Calculated properties

crystal & system & functional & remark & result \\
\hline
amorphous In-Ga-Zn oxide (In:Ga:Zn = 3:2:1) & O atom (bonded to 3 In and 1 Zn; 3.04 Å from the defect) at interstitial H (charge -1; as H on metal; nearest metals In at 1.8 Å, Ga at 2.5 Å, Zn at 2.7 Å, In at 3.0 Å and Ga at 3.1 Å) & HSE06 on r2SCAN geometries & such values missed their lab check; a learned potential made the glass; usually not the lowest form at this charge & ¹⁷O quadrupolar coupling constant C_Q 3.83 MHz \\
amorphous oxide with a metal composition of In:Ga:Zn = 2:1:3 & O atom (of a hydroxyl; neighbours In at 2.12 Å (which has 4 O), In at 2.32 Å (5 O), In at 2.60 Å (6 O); H at 0.973 Å; 0.97 Å from the defect) at interstitial H (charge +1; as a hydroxyl; nearest metals In at 2.5 Å, In at 2.7 Å, In at 2.8 Å, Zn at 2.9 Å and Zn at 3.1 Å) & HSE06 on r2SCAN geometries & such values missed their lab check; a learned potential made the glass & ¹⁷O quadrupolar coupling constant C_Q -5.80 MHz; EFG tensor asymmetry 0.85 \\